First-principles data

## V2MoB2 (space group #127)
DFT-r2SCAN results
density: 7.04 g/cm³
energy above competing phases: 58 meV/atom
cohesive energy: 6.15 eV/atom
states at Fermi level: 0.36 per eV per atom

## SrNiC2 (space group #38)
DFT-r2SCAN results
density: 5.04 g/cm³
energy above competing phases: -48 meV/atom
cohesive energy: 5.61 eV/atom